## AlN4Sc2Y (space group R-3m), Al_{Sc} (q = 0) defect, 32-site supercell, all Δμ = 0 relative to the elemental phases
r2SCAN results
defect formation energy: 2.4 eV

## InPY2 (space group R-3m), V_{P} (q = 0) defect, 28-site supercell, all Δμ = 0 relative to the elemental phases
LDA results
remark: doubtful: it includes the strain energy of another functional's geometry
defect formation energy: 4.3 eV

## IrMg5Pt4 (space group P4/mmm), Mg_{Pt} (q = 0) defect (next to 8 Mg and 6 Pt), 40-site supercell, all Δμ = 0 relative to the elemental phases
HSE06 results
remark: doubtful: it includes the strain energy of another functional's geometry
defect formation energy: 1.8 eV

## AgMo6Se8 Chevrel phase, V_{Se} (q = 0) defect (next to 4 Mo), 30-site supercell, all Δμ = 0 relative to the elemental phases
r2SCAN results
defect formation energy: 2.3 eV

## Al6Cu2NiPt (space group P3m1), V_{Al} (q = 0) defect (site 3 of 6), 30-site supercell, all Δμ = 0 relative to the elemental phases
LDA results
remark: doubtful: it includes the strain energy of another functional's geometry
defect formation energy: 1.8 eV

## HSe2V, Va_{H} (q = 0) defect in a sheet, 48-site supercell, all Δμ = 0 relative to the elemental phases
r2SCAN results
defect formation energy: -0.2 eV

## Si4GeSn3 (space group Cmm2), neutral Sn vacancy (next to 2 Si and 2 Sn), 32-atom cell, from the pure elements
mBEEF results
remark: doubtful: it includes the strain energy of another functional's geometry
defect formation energy: 2.4 eV

## Al2As2Sr (space group P63/mmc), V_{As} (q = 0) defect, 40-site supercell, all Δμ = 0 relative to the elemental phases
SevenNet-0+D3(BJ) (machine-learned potential) results
defect formation energy: 2.6 eV

## Br3KSr (space group R-3), V_{Br} (q = 0) defect, 30-site supercell, all Δμ = 0 relative to the elemental phases
r2SCAN+rVV10 results
remark: doubtful: it includes the strain energy of another functional's geometry
defect formation energy: 4.6 eV

## Cd3S2Te2Zn (space group P3m1), V_{Zn} (q = 0) defect, 32-site supercell, all Δμ = 0 relative to the elemental phases
PBEsol results
defect formation energy: 2.4 eV

## CuNi4Zr (space group F-43m), V_{Cu} (q = 0) defect, 24-site supercell, all Δμ = 0 relative to the elemental phases
BLYP results
remark: doubtful: it includes the strain energy of another functional's geometry
defect formation energy: 0.9 eV

## Cu3MgZn9 (space group P-1), Mg_{Zn} (q = 0) defect (14-fold site), 26-site supercell, all Δμ = 0 relative to the elemental phases
HSE06 results
remark: doubtful: it includes the strain energy of another functional's geometry
defect formation energy: 0.1 eV